DFT results

[DFT (PBEsol)] Al3 Ni2 in No. 139, [100] axis strained uniaxially by +2.4%: density of states within about 0.2 eV of the Fermi energy = 0.266 states/eV per atom, strain energy = 1.470 meV atom⁻¹, applied uniaxial stress (σ > 0 for tension) = 1.629 GPa